First-principles data

- CdGaSbS in R3m: DFT-r2SCAN bulk modulus B0 55 GPa
- SrCu3Hf4O12 in Im-3: r2SCAN+U site magnetic moment (max.) 0.70 μB, volume magnetization μ0M 0.00 T, energy change from FM to the most stable non-FM ordering -2 meV per magnetic atom
- BaMg2O3 in Immm, (011) face: DFT-r2SCAN surface energy σ 1.02 J m-2
- CuBe4Al in F-43m: DFT-r2SCAN bulk modulus B0 132 GPa